compound & space group & functional & remark & E$_f$ [eV per atom] \\
\hline
VWAl intermetallic & I4mm, #107 & HSE & doubtful: it includes the strain energy of another functional's geometry & -0.2 \\
lead bismuth hafnium oxide (PbBi$_2$HfO$_6$) & R3, #146 & GGA-PBEsol & - & -1.8 \\
Ba2SiS4 & Ama2 & r2SCAN-L & - & -1.8 \\
strontium lead selenide (SrPb$_4$Se$_5$) & Immm, #71 & HSE & - & -0.9 \\
vanadium silicide (VSi) & P2$_1$3, #198 & GGA-PBEsol & - & -0.5 \\
ordered Hg$_{0.8}$Zn$_{0.2}$Se$_{0.2}$Te$_{0.8}$ & R3m, #160 & GGA-PBEsol & - & -0.2 \\
Al3SiCN3 & Pm & AM05 & doubtful: it includes the strain energy of another functional's geometry & -1.2 \\
calcium titanium boride (CaTiB$_4$) & P6/mmm, #191 & WC & - & -0.6 \\